{"formula": "diffusion of the pair of substitutional S and a vacancy on Al sites along the Σ5 (310)[001] symmetric tilt grain boundary in L12 Al3Sc", "xc": "DFT (r2SCAN)", "remark": "not checked against measurements", "ΔE_seg (reference: same defect in bulk Al3Sc, negative = segregation favored) [eV]": -2.52}